Relaxed structures from a DFT study of interstitial H in amorphous In2O3 (in cells of 150 atoms)

They can include metastable forms and reference structures, such as a clean host or a free molecule. Learned potentials proposed many of the starting structures, and made any amorphous part.

A periodic cell (HIn60O90, charge +1), relaxed in r2SCAN:
151
Lattice="12.5541 0 0 0 12.5541 0 0 0 12.5541" pbc="T T T"
In 1.548 0.35 0.082
O 1.283 10.725 0.052
O 7.792 10.357 0.37
O 2.459 8.132 0.545
In 9.71 9.256 0.613
In 3.306 10.171 0.827
In 0.52 9.144 1.103
O 3.221 12.328 1.118
O 11.347 2.199 1.249
O 2.299 2.946 1.155
O 8.366 2.9 1.2
O 5.333 2.491 1.337
O 12.073 7.384 1.313
In 8.205 6.347 1.408
O 5.998 7.383 1.358
In 1.932 6.24 1.562
In 11.315 12.499 1.582
In 5.165 0.264 1.726
O 9.213 12.438 1.725
O 3.973 5.438 1.805
In 6.698 9.312 1.773
O 11.293 10.184 1.786
O 10.07 5.373 1.909
O 0.245 4.948 2.01
O 0.759 0.635 2.135
O 5.027 10.612 2.123
In 0.592 2.893 2.349
O 8.617 8.287 2.251
In 10.016 3.318 2.454
In 3.769 3.259 2.586
O 1.861 10.114 2.567
In 6.933 2.957 2.704
O 7.06 5.168 2.798
O 6.713 0.738 3.165
In 11.655 6.306 3.196
In 5.355 6.543 3.173
In 2.247 12.209 3.265
O 3.862 1.025 3.369
O 1.724 7.119 3.417
O 7.236 10.194 3.64
In 8.436 12.01 3.634
O 10.956 12.193 3.635
O 11.664 2.835 3.886
In 11.362 10.093 3.932
O 2.161 3.73 3.963
O 8.551 3.223 4.146
O 5.283 3.26 4.082
O 4.474 8.453 4.065
O 10.902 8.018 4.191
In 2.233 9.024 4.335
In 5.223 10.38 4.34
In 8.576 8.585 4.442
O 6.967 7.195 4.577
In 8.12 5.402 4.698
O 10.171 5.452 4.828
O 3.166 10.998 4.849
In 11.81 0.926 4.925
In 5.345 1.123 4.86
O 1.35 0.694 5.032
In 2.228 5.782 5.005
O 4.471 5.793 4.972
O 9.521 10.393 4.958
O 0.113 5.753 5.228
O 0.435 9.906 5.153
O 8.455 0.417 5.469
In 2.098 2.626 5.744
In 11.405 4.006 5.715
O 5.715 11.815 5.707
In 5.235 4.137 6.048
In 4.939 7.6 6.024
O 2.638 7.738 5.963
In 8.376 2.385 6.16
In 11.182 7.045 6.175
O 10.55 2.113 6.269
O 9.184 7.653 6.308
O 3.7 1.531 6.409
O 6.259 2.252 6.37
O 7.221 4.795 6.447
O 11.504 12.05 6.54
In 2.607 12.114 6.643
O 6.216 9.098 6.663
In 9.428 11.676 6.694
O 0.389 3.046 6.826
O 2.72 4.564 6.761
In 12.531 10.32 7.175
O 11.38 5.213 7.635
O 12.349 8.159 7.592
In 6.142 11.106 7.622
O 1.983 10.315 7.701
In 7.932 8.309 7.756
O 1.095 0.658 7.913
In 2.162 8.148 7.909
O 8.286 10.429 7.905
In 11.585 1.272 7.955
O 4.316 7.028 7.955
In 5.076 1.56 8.075
In 0.878 4.671 8.085
O 8.635 2.956 8.187
O 4.075 12.115 8.191
O 5.186 3.927 8.261
O 6.724 0.418 8.425
O 9.875 0.124 8.627
In 7.246 4.54 8.584
In 3.678 5.246 8.94
O 6.954 6.785 8.889
O 1.758 6.364 9.005
O 11.586 10.357 9.076
O 5.543 10.058 9.305
In 8.272 1.257 9.492
O 11.671 2.662 9.524
O 2.193 3.698 9.522
In 10.622 4.52 9.509
O 9.351 8.391 9.457
In 1.851 1.494 9.593
In 11.473 8.092 9.582
In 5.178 7.988 9.653
O 3.038 8.789 9.736
In 9.526 10.665 9.702
In 3.412 10.858 9.761
O 4.059 1.787 10.017
H 3.965 2.76 10.006
O 8.695 5.058 10.024
O 11.522 6.2 10.401
O 6.976 2.813 10.495
O 1.844 12.114 10.496
O 7.985 11.76 10.603
In 8.171 7.032 10.729
O 4.114 6.479 10.789
In 12.535 10.819 10.95
O 0.333 8.656 11.023
In 2.062 7.43 11.06
O 6.588 8.331 11.21
In 6.405 10.477 11.236
O 9.29 1.6 11.365
O 1.09 2.098 11.481
O 10.498 10.234 11.529
In 11.387 2.089 11.625
O 4.32 3.977 11.622
O 4.373 10.516 11.654
In 5.471 2.234 11.787
In 8.451 3.677 11.8
In 2.233 3.843 11.791
O 10.589 4.082 11.756
O 11.936 0.068 12.081
O 1.376 5.691 12.117
O 7.216 5.44 12.271
O 6.181 0.324 12.404
O 9.484 7.249 12.383
In 8.279 0.076 12.513
In 5.141 5.804 12.514
In 11.378 5.92 12.522

A periodic cell (HIn60O90, charge +1), relaxed in HSE06:
151
Lattice="12.5541 0 0 0 12.5541 0 0 0 12.5541" pbc="T T T"
In 1.532 0.333 0.081
O 1.262 10.714 0.061
O 7.777 10.343 0.374
O 2.448 8.155 0.545
In 9.697 9.267 0.61
In 3.299 10.183 0.822
In 0.526 9.153 1.146
O 3.212 12.328 1.109
O 8.361 2.919 1.207
O 2.286 2.991 1.171
O 11.34 2.205 1.255
O 5.32 2.494 1.345
O 12.096 7.381 1.305
In 8.181 6.361 1.41
O 6.01 7.39 1.373
In 1.934 6.248 1.561
In 11.313 12.512 1.591
In 5.146 0.27 1.727
O 9.209 12.419 1.727
O 3.989 5.456 1.803
In 6.694 9.316 1.787
O 11.285 10.173 1.789
O 10.056 5.385 1.921
O 0.248 4.965 2.031
O 0.765 0.647 2.124
O 5.018 10.613 2.121
O 8.616 8.297 2.244
In 0.583 2.909 2.349
In 10.009 3.325 2.45
In 3.766 3.277 2.583
O 1.865 10.119 2.582
In 6.923 2.955 2.7
O 7.058 5.166 2.796
O 6.693 0.736 3.167
In 11.645 6.305 3.194
In 5.367 6.55 3.184
In 2.232 12.218 3.272
O 3.856 1.01 3.368
O 1.782 7.121 3.419
O 7.217 10.195 3.642
In 8.406 12.006 3.626
O 11.002 12.196 3.631
O 11.659 2.841 3.884
In 11.351 10.097 3.928
O 2.175 3.732 3.97
O 8.546 3.217 4.133
O 5.272 3.253 4.077
O 4.488 8.463 4.094
O 10.904 8.013 4.176
In 5.199 10.397 4.323
In 8.585 8.588 4.431
In 2.225 9.031 4.353
O 7.008 7.188 4.558
In 8.131 5.391 4.677
In 11.803 0.935 4.936
In 5.325 1.112 4.857
O 10.171 5.447 4.853
O 9.509 10.407 4.923
O 3.146 11.006 4.853
O 1.338 0.698 5.04
In 2.233 5.787 5.005
O 4.495 5.804 4.986
O 0.112 5.768 5.218
O 0.407 9.877 5.154
O 8.477 0.418 5.451
In 2.102 2.627 5.736
In 11.419 4.011 5.719
O 5.705 11.801 5.708
In 5.262 4.137 6.033
In 4.924 7.611 6.038
O 2.637 7.745 5.979
In 8.367 2.376 6.142
In 11.189 7.051 6.162
O 10.557 2.124 6.276
O 9.217 7.702 6.305
O 3.682 1.515 6.415
O 6.242 2.233 6.354
O 7.247 4.766 6.417
O 11.49 12.046 6.542
O 2.711 4.571 6.745
O 6.22 9.069 6.706
In 9.425 11.676 6.682
In 2.586 12.111 6.658
O 0.401 3.053 6.81
In 12.511 10.314 7.172
O 12.328 8.161 7.593
In 6.142 11.092 7.622
O 11.414 5.204 7.66
O 1.952 10.309 7.68
In 7.954 8.309 7.752
O 1.069 0.67 7.944
In 2.149 8.155 7.918
O 8.298 10.432 7.896
In 11.566 1.274 7.968
O 4.333 7.017 7.958
In 5.071 1.54 8.059
In 0.911 4.669 8.063
O 8.569 2.914 8.164
O 5.2 3.947 8.239
O 4.055 12.097 8.193
O 6.701 0.399 8.442
O 9.855 0.13 8.617
In 7.264 4.544 8.552
In 3.689 5.25 8.938
O 6.989 6.772 8.868
O 1.776 6.362 8.993
O 11.578 10.378 9.075
O 5.549 10.058 9.31
In 8.255 1.248 9.493
O 11.625 2.654 9.543
O 2.202 3.697 9.517
In 10.66 4.546 9.544
O 9.357 8.389 9.454
In 1.863 1.479 9.608
In 5.195 7.98 9.631
In 11.471 8.104 9.579
O 3.064 8.789 9.72
In 9.53 10.669 9.697
In 3.433 10.852 9.782
O 4.067 1.794 9.993
H 3.965 2.762 9.986
O 8.708 5.035 10.007
O 11.495 6.233 10.444
O 6.984 2.793 10.527
O 1.859 12.1 10.509
O 7.991 11.738 10.622
In 8.184 7.016 10.711
O 4.142 6.477 10.784
O 0.381 8.671 10.935
In 12.534 10.803 10.951
In 2.088 7.441 11.061
O 6.608 8.316 11.171
In 6.418 10.442 11.231
O 9.282 1.584 11.372
O 1.101 2.09 11.484
O 10.507 10.192 11.514
In 11.373 2.083 11.634
O 4.319 3.963 11.632
O 4.394 10.508 11.665
In 5.47 2.236 11.794
In 8.449 3.671 11.8
In 2.239 3.838 11.79
O 10.584 4.086 11.775
O 11.928 0.065 12.091
O 1.449 5.699 12.119
O 7.216 5.439 12.271
O 6.184 0.347 12.431
O 9.458 7.254 12.392
In 8.265 0.077 12.519
In 5.143 5.788 12.512
In 11.317 5.946 12.544

A periodic cell (HIn60O90, charge +1), relaxed in r2SCAN:
151
Lattice="12.5541 0 0 0 12.5541 0 0 0 12.5541" pbc="T T T"
O 1.254 10.697 0.036
In 1.498 0.328 0.061
O 7.843 10.35 0.316
O 2.434 8.134 0.535
In 9.792 9.199 0.597
In 3.305 10.2 0.813
O 3.22 12.368 1.069
O 8.364 2.853 1.236
O 2.27 3.004 1.182
O 11.93 7.449 1.238
In 0.536 9.137 1.162
O 11.341 2.246 1.253
O 5.286 2.427 1.344
O 5.996 7.419 1.327
In 8.212 6.357 1.392
In 1.954 6.227 1.557
In 11.302 12.525 1.573
In 6.729 9.339 1.726
O 9.207 12.474 1.72
In 5.176 0.236 1.779
O 3.961 5.448 1.802
O 11.313 10.222 1.793
O 10.047 5.367 1.898
O 0.232 4.992 1.991
O 0.749 0.645 2.136
O 5.034 10.61 2.113
O 8.646 8.292 2.187
In 0.58 2.928 2.379
In 10.002 3.337 2.49
In 3.742 3.24 2.614
O 1.888 10.145 2.562
In 6.902 2.956 2.696
O 7.042 5.163 2.758
In 5.353 6.593 3.127
O 6.729 0.763 3.2
In 11.622 6.342 3.151
In 2.241 12.24 3.283
O 3.877 1.003 3.394
O 1.71 7.15 3.388
O 7.279 10.223 3.587
In 8.448 12.05 3.647
O 10.939 12.236 3.639
O 11.652 2.87 3.908
In 11.363 10.135 3.928
O 2.14 3.711 4.039
O 5.272 3.253 4.065
O 4.467 8.498 4.067
O 8.523 3.253 4.179
O 10.875 8.059 4.156
In 2.262 9.036 4.327
In 8.602 8.62 4.393
In 5.27 10.384 4.356
O 6.998 7.253 4.466
In 8.112 5.438 4.63
O 10.167 5.469 4.783
In 11.807 0.959 4.929
In 5.355 1.158 4.911
O 4.456 5.859 4.865
O 3.187 11.023 4.851
In 2.228 5.772 5.005
O 9.535 10.425 4.984
O 1.35 0.761 5.06
O 0.447 9.929 5.124
O 0.111 5.817 5.183
O 8.551 0.472 5.481
In 11.472 4.079 5.741
O 5.832 11.843 5.662
In 2.093 2.665 5.924
In 5.138 4.153 5.995
In 4.94 7.593 6.009
O 2.63 7.724 5.955
In 11.14 7.056 6.138
In 8.407 2.408 6.176
O 10.63 2.179 6.33
O 7.045 5.016 6.343
O 9.154 7.686 6.275
O 3.74 1.521 6.444
O 6.278 2.352 6.404
O 6.195 9.15 6.593
In 2.607 12.125 6.632
O 11.563 12.092 6.564
O 3.131 4.464 6.701
In 9.485 11.712 6.712
O 0.478 3.38 6.982
In 12.513 10.293 7.147
O 12.338 8.14 7.55
O 11.123 5.263 7.59
In 6.124 11.154 7.609
In 7.929 8.421 7.703
O 1.951 10.335 7.681
O 1.203 0.862 7.879
O 4.329 7.003 7.945
In 2.162 8.16 7.892
O 8.303 10.5 7.916
In 11.678 1.311 7.987
O 4.118 12.039 8.118
In 5.041 1.619 8.183
O 8.625 3.103 8.221
O 6.745 0.49 8.373
In 7.231 4.836 8.375
O 5.332 3.916 8.54
O 9.939 0.19 8.634
In 0.473 4.758 8.635
In 3.624 5.163 8.842
O 6.965 6.936 8.838
O 1.763 6.382 8.977
O 11.563 10.343 9.04
O 5.611 10.062 9.299
In 10.273 4.403 9.373
O 9.371 8.384 9.435
In 8.296 1.236 9.461
O 11.652 2.793 9.505
In 11.464 7.996 9.517
In 2.008 1.521 9.641
O 2.133 3.754 9.575
In 5.136 8.005 9.655
O 3.042 8.822 9.706
In 9.545 10.654 9.718
In 3.419 10.906 9.753
O 4.058 1.488 10.081
H 6.273 3.293 10.067
O 8.47 5.073 10.062
O 11.62 5.969 10.165
O 1.761 12.075 10.445
O 6.812 2.706 10.643
O 8.017 11.802 10.585
In 8.13 7.097 10.726
O 4.087 6.475 10.784
O 0.307 8.581 10.934
In 12.537 10.773 10.914
In 2.086 7.435 11.04
O 6.546 8.343 11.227
In 6.405 10.512 11.237
O 9.215 1.694 11.329
O 1.075 2.106 11.487
O 10.527 10.223 11.527
In 11.372 2.148 11.63
O 4.359 10.496 11.627
O 4.316 3.972 11.71
O 10.488 4.115 11.721
In 5.126 2.041 11.805
In 2.247 3.858 11.788
In 8.376 3.704 11.886
O 11.885 0.097 12.061
O 1.306 5.7 12.101
O 7.187 5.443 12.31
O 9.529 7.202 12.296
O 6.164 0.249 12.425
In 11.435 5.89 12.429
In 8.262 0.099 12.516
In 5.115 5.797 12.511

A periodic cell (HIn60O90, charge +1), relaxed in HSE06:
151
Lattice="12.5541 0 0 0 12.5541 0 0 0 12.5541" pbc="T T T"
O 1.232 10.693 0.042
In 1.486 0.319 0.062
O 7.808 10.346 0.322
O 2.423 8.153 0.53
In 9.749 9.239 0.582
In 3.293 10.21 0.813
O 3.208 12.365 1.059
O 8.358 2.869 1.239
O 2.259 3.032 1.194
O 12.016 7.402 1.234
In 0.532 9.144 1.178
O 11.333 2.248 1.258
O 5.271 2.435 1.35
O 6.001 7.428 1.346
In 8.202 6.372 1.397
In 1.936 6.243 1.559
In 11.299 12.535 1.577
In 6.713 9.345 1.744
O 9.202 12.447 1.712
In 5.152 0.25 1.774
O 3.964 5.473 1.8
O 11.298 10.198 1.785
O 10.025 5.375 1.93
O 0.251 4.989 2.045
O 0.755 0.651 2.128
O 5.02 10.62 2.114
O 8.639 8.31 2.17
In 0.574 2.93 2.378
In 9.998 3.342 2.485
In 3.742 3.273 2.6
O 1.882 10.146 2.57
In 6.894 2.954 2.693
O 7.039 5.161 2.754
In 11.603 6.325 3.145
In 5.367 6.601 3.142
O 6.71 0.761 3.198
In 2.227 12.245 3.292
O 3.87 0.984 3.398
O 1.787 7.149 3.402
O 7.255 10.225 3.593
In 8.419 12.049 3.635
O 10.983 12.234 3.626
O 11.651 2.867 3.906
In 11.352 10.132 3.914
O 2.168 3.722 4.047
O 5.262 3.246 4.057
O 10.871 8.047 4.131
O 4.48 8.515 4.098
O 8.523 3.245 4.166
In 2.253 9.039 4.34
In 5.242 10.409 4.338
O 7.052 7.237 4.449
In 8.611 8.623 4.381
In 8.126 5.421 4.609
O 10.17 5.463 4.82
In 11.801 0.96 4.936
In 5.335 1.149 4.91
O 4.489 5.882 4.884
O 9.519 10.444 4.934
O 3.157 11.028 4.859
In 2.243 5.776 5.001
O 1.338 0.766 5.075
O 0.414 9.891 5.121
O 0.12 5.828 5.181
O 8.564 0.483 5.46
In 11.495 4.078 5.74
O 5.805 11.833 5.671
In 2.116 2.667 5.901
In 5.166 4.157 5.976
In 4.906 7.619 6.032
O 2.632 7.73 5.977
In 11.149 7.058 6.119
In 8.394 2.414 6.166
O 10.649 2.183 6.333
O 7.1 4.941 6.328
O 9.199 7.756 6.28
O 6.258 2.331 6.393
O 3.721 1.496 6.465
O 6.193 9.125 6.638
O 11.533 12.076 6.556
O 3.171 4.455 6.686
In 9.465 11.706 6.687
In 2.591 12.122 6.654
O 0.519 3.398 6.953
In 12.493 10.292 7.138
O 12.322 8.143 7.547
O 11.161 5.244 7.608
In 6.108 11.145 7.618
In 7.942 8.421 7.7
O 1.919 10.327 7.658
O 1.159 0.842 7.922
In 2.133 8.168 7.902
O 8.306 10.502 7.906
In 11.648 1.291 7.996
O 4.353 6.977 7.957
O 4.098 12.014 8.135
In 5.036 1.618 8.181
O 8.61 3.078 8.21
O 6.721 0.48 8.398
In 7.246 4.823 8.368
O 5.351 3.919 8.55
O 9.911 0.185 8.619
In 0.504 4.756 8.597
In 3.633 5.151 8.826
O 7.004 6.916 8.821
O 1.774 6.375 8.959
O 11.562 10.36 9.039
O 5.609 10.051 9.305
In 10.302 4.41 9.386
O 9.377 8.392 9.437
In 8.287 1.233 9.457
O 11.625 2.771 9.514
In 11.46 8.009 9.505
O 2.131 3.759 9.575
In 5.15 7.986 9.642
In 2.005 1.509 9.652
O 3.053 8.817 9.691
In 9.548 10.664 9.705
In 3.433 10.892 9.778
O 4.053 1.519 10.072
H 6.288 3.296 10.064
O 8.492 5.058 10.054
O 11.6 5.997 10.179
O 1.775 12.061 10.462
O 8.018 11.786 10.6
O 6.815 2.72 10.653
In 8.152 7.085 10.712
O 4.098 6.485 10.798
O 0.332 8.587 10.879
In 12.538 10.762 10.912
In 2.101 7.438 11.045
O 6.568 8.322 11.192
In 6.415 10.476 11.226
O 9.203 1.692 11.328
O 1.083 2.101 11.49
O 10.525 10.218 11.512
In 11.365 2.148 11.637
O 4.377 10.49 11.642
O 4.305 3.974 11.735
O 10.497 4.123 11.739
In 5.13 2.059 11.799
In 2.243 3.859 11.79
In 8.383 3.709 11.889
O 11.881 0.105 12.073
O 1.328 5.703 12.105
O 7.194 5.45 12.314
O 9.53 7.221 12.303
O 6.162 0.29 12.444
In 11.421 5.93 12.392
In 8.242 0.109 12.517
In 5.117 5.794 12.518

A periodic cell (HIn60O90, charge -1), relaxed in r2SCAN:
151
Lattice="12.5541 0 0 0 12.5541 0 0 0 12.5541" pbc="T T T"
O 7.864 10.48 0.428
O 2.419 8.159 0.574
In 9.661 9.284 0.592
In 3.337 10.213 0.834
In 0.515 9.176 1.048
O 3.258 12.369 0.96
O 2.317 3.03 1.118
O 11.367 2.225 1.243
O 5.321 2.534 1.214
O 8.374 2.926 1.175
O 12.118 7.384 1.308
In 8.206 6.378 1.373
O 6.083 7.327 1.361
In 1.927 6.26 1.548
In 6.484 9.411 1.593
In 11.34 12.533 1.584
In 5.157 0.338 1.685
O 11.289 10.195 1.735
O 9.235 0.039 1.789
O 3.984 5.47 1.821
O 10.065 5.384 1.92
O 0.244 4.961 1.986
O 0.821 0.675 2.053
O 8.611 8.294 2.195
In 0.618 2.908 2.326
O 4.92 10.838 2.341
In 10.017 3.318 2.437
In 3.786 3.295 2.548
O 1.852 10.161 2.551
In 6.924 2.974 2.651
O 7.072 5.168 2.777
O 6.694 0.806 3.145
In 11.646 6.309 3.174
In 5.387 6.568 3.183
In 2.271 12.233 3.22
O 3.837 1.09 3.319
O 1.777 7.149 3.409
O 7.206 10.151 3.53
In 8.338 11.993 3.598
O 11.131 12.17 3.612
O 11.676 2.86 3.875
O 2.161 3.756 3.919
In 11.38 10.092 3.89
O 8.56 3.229 4.116
O 5.292 3.279 4.052
O 10.909 8.032 4.146
O 4.484 8.464 4.07
In 8.563 8.602 4.335
In 2.261 9.055 4.322
In 5.243 10.389 4.38
O 6.977 7.192 4.594
In 8.121 5.392 4.663
O 10.166 5.475 4.848
In 11.8 0.957 4.931
In 5.309 1.145 4.852
O 9.502 10.433 4.867
O 3.159 11.038 4.859
O 1.35 0.737 4.982
In 2.24 5.812 4.978
O 4.495 5.807 4.975
O 0.436 9.868 5.141
O 0.113 5.788 5.183
O 8.558 0.45 5.399
O 5.863 11.848 5.65
In 2.081 2.674 5.719
In 11.41 4.034 5.716
O 2.664 7.774 5.98
In 8.361 2.393 6.133
In 5.217 4.129 6.051
In 11.18 7.079 6.145
In 4.924 7.592 6.056
O 9.202 7.748 6.24
O 10.571 2.135 6.279
O 3.706 1.613 6.372
O 6.244 2.245 6.374
O 7.246 4.746 6.404
O 11.53 12.043 6.529
In 2.544 12.175 6.585
O 2.721 4.601 6.692
O 6.167 9.118 6.695
In 9.439 11.67 6.655
O 0.399 3.127 6.82
In 12.536 10.284 7.154
O 11.414 5.268 7.629
O 12.399 8.135 7.561
In 6.113 11.147 7.62
In 7.934 8.305 7.713
O 1.978 10.35 7.718
O 1.146 0.781 7.848
O 8.27 10.435 7.868
In 11.603 1.257 7.96
In 0.954 4.786 8.031
O 4.335 7.06 8.031
In 2.271 8.186 7.955
O 4.086 12.098 7.998
In 5.016 1.604 8.146
O 8.634 2.932 8.159
O 5.194 3.982 8.244
O 6.691 0.446 8.43
O 9.873 0.114 8.588
In 7.267 4.527 8.551
O 6.997 6.74 8.819
O 11.56 10.335 9.026
O 1.832 6.428 9.053
In 3.778 5.241 9.165
O 9.442 8.34 9.33
O 5.482 10.174 9.357
In 8.27 1.244 9.479
O 11.632 2.636 9.523
O 2.156 3.787 9.498
In 10.68 4.518 9.499
In 11.534 8.076 9.541
In 1.936 1.591 9.562
In 5.266 8.087 9.68
In 9.492 10.612 9.671
In 3.322 11.024 9.657
O 3.079 8.906 9.798
O 4.009 1.6 10.01
O 8.74 5.026 9.982
O 11.56 6.197 10.395
O 1.589 12.166 10.363
O 6.957 2.813 10.464
In 8.286 7.013 10.646
O 8.029 11.797 10.593
O 4.212 6.628 10.85
O 6.925 8.524 10.922
In 12.494 10.835 10.907
O 0.338 8.678 11.014
In 2.113 7.508 11.084
In 6.365 10.631 11.242
H 4.101 11.491 11.196
O 9.288 1.62 11.358
O 1.073 2.138 11.46
O 4.317 4.104 11.509
O 10.491 10.194 11.478
In 11.387 2.101 11.621
In 5.302 2.207 11.583
In 2.239 3.866 11.742
In 8.426 3.673 11.767
O 10.592 4.096 11.758
O 11.896 0.065 12.092
O 1.427 5.732 12.093
O 7.248 5.466 12.216
O 6.179 0.309 12.349
O 9.534 7.248 12.353
In 8.293 0.109 12.541
In 1.54 0.347 12.533
In 5.174 5.811 12.548
In 11.386 5.936 12.516
O 5.082 9.619 12.525
O 1.343 10.725 12.534

A periodic cell (HIn60O90, charge -1), relaxed in HSE06:
151
Lattice="12.5541 0 0 0 12.5541 0 0 0 12.5541" pbc="T T T"
O 7.86 10.451 0.413
O 2.407 8.17 0.566
In 9.665 9.29 0.592
In 3.331 10.225 0.838
O 3.255 12.37 0.942
O 2.3 3.071 1.139
In 0.526 9.179 1.091
O 11.364 2.234 1.25
O 5.314 2.521 1.242
O 8.377 2.938 1.187
O 12.119 7.387 1.288
In 8.184 6.392 1.374
O 6.081 7.333 1.375
In 1.937 6.262 1.546
In 6.476 9.415 1.595
In 11.339 12.546 1.591
In 5.142 0.341 1.69
O 11.292 10.185 1.744
O 3.998 5.484 1.824
O 9.232 12.546 1.781
O 10.058 5.397 1.922
O 0.258 4.981 2.018
O 0.829 0.685 2.053
O 8.623 8.297 2.191
In 0.61 2.924 2.329
O 4.911 10.847 2.344
In 10.015 3.333 2.434
In 3.785 3.305 2.544
O 1.863 10.166 2.564
In 6.92 2.969 2.651
O 7.075 5.164 2.776
O 6.681 0.803 3.154
In 11.645 6.318 3.165
In 5.398 6.569 3.192
In 2.254 12.242 3.239
O 3.829 1.076 3.327
O 1.815 7.152 3.409
O 7.191 10.155 3.522
In 8.313 11.994 3.592
O 11.18 12.178 3.61
O 11.674 2.863 3.874
O 2.181 3.761 3.938
In 11.368 10.1 3.889
O 5.285 3.274 4.049
O 8.561 3.225 4.106
O 10.919 8.03 4.132
O 4.493 8.475 4.094
In 8.562 8.612 4.32
In 2.249 9.061 4.337
In 5.224 10.403 4.367
In 8.138 5.388 4.641
O 7.012 7.185 4.57
O 9.492 10.448 4.836
In 11.804 0.966 4.941
In 5.293 1.138 4.851
O 10.171 5.471 4.86
O 3.135 11.043 4.87
O 1.345 0.744 5.005
In 2.24 5.819 4.98
O 4.516 5.819 4.993
O 0.413 9.855 5.14
O 0.112 5.801 5.181
O 8.561 0.45 5.387
In 2.095 2.68 5.722
In 11.425 4.039 5.714
O 5.834 11.839 5.655
In 5.261 4.134 6.029
O 2.657 7.783 5.988
In 8.355 2.387 6.12
In 11.181 7.086 6.124
In 4.911 7.612 6.058
O 9.223 7.789 6.228
O 10.58 2.143 6.28
O 3.692 1.595 6.389
O 6.232 2.236 6.359
O 7.279 4.725 6.375
O 11.517 12.043 6.531
In 9.437 11.68 6.643
In 2.532 12.174 6.607
O 2.705 4.621 6.698
O 6.179 9.103 6.708
O 0.41 3.129 6.801
In 12.518 10.283 7.151
O 11.431 5.25 7.649
O 12.353 8.146 7.554
In 6.115 11.135 7.62
In 7.954 8.318 7.7
O 1.949 10.342 7.709
O 1.127 0.785 7.886
O 8.29 10.444 7.857
In 11.591 1.266 7.969
In 0.955 4.774 8.024
O 4.337 7.066 8.017
In 2.258 8.197 7.957
O 4.077 12.069 8.008
In 5.02 1.588 8.132
O 8.581 2.906 8.141
O 5.213 4.013 8.217
O 6.684 0.433 8.427
In 7.284 4.542 8.517
O 9.86 0.129 8.58
O 7.03 6.744 8.784
O 1.825 6.434 9.026
O 11.555 10.358 9.025
In 3.757 5.251 9.094
O 9.429 8.357 9.343
O 5.52 10.14 9.35
In 8.257 1.24 9.482
O 11.595 2.639 9.537
O 2.163 3.793 9.496
In 10.692 4.537 9.526
In 11.52 8.09 9.534
In 1.956 1.577 9.58
In 5.263 8.058 9.66
In 9.508 10.633 9.666
In 3.345 11.011 9.678
O 3.102 8.897 9.786
O 4.026 1.625 9.988
O 8.736 5.014 9.973
O 11.52 6.226 10.421
O 1.607 12.149 10.382
O 6.968 2.784 10.494
In 8.284 7.004 10.631
O 8.025 11.772 10.598
O 4.216 6.581 10.819
O 6.877 8.448 10.948
O 0.377 8.687 10.928
In 12.505 10.822 10.909
In 2.123 7.505 11.079
In 6.392 10.561 11.233
H 4.143 11.502 11.184
O 9.286 1.599 11.367
O 1.09 2.136 11.461
O 10.504 10.179 11.472
In 11.379 2.099 11.627
In 5.311 2.192 11.592
O 4.33 4.066 11.579
In 2.26 3.864 11.744
In 8.419 3.661 11.774
O 10.58 4.099 11.768
O 11.899 0.071 12.105
O 1.485 5.733 12.094
O 7.248 5.455 12.23
O 6.188 0.327 12.38
O 9.503 7.257 12.353
In 8.281 0.093 12.538
In 1.528 0.336 12.537
In 5.176 5.8 12.539
In 11.32 5.961 12.524
O 5.08 9.648 12.544
O 1.325 10.714 12.55
